DFT results

hexagonal La2O3 (space group P-3m1), Si on La's site next to Zr on La's site, charge +1, spin 1/2, about Cs symmetry, nucleus: La with 7 O at 2.37 to 2.65 Å, 3.6 Å from the atom with the most spin, mean of 2 alike / r2SCAN on HSE06 geometries (remark: hardly checked against measurements for such a metal; this charge is never the stable one; the isotropic part lacks core polarization) / isotropic part of the ¹³⁹La hyperfine tensor: 1.55 MHz / axial component T of the ¹³⁹La A-tensor (A∥ = a_iso + 2T): 4.32 MHz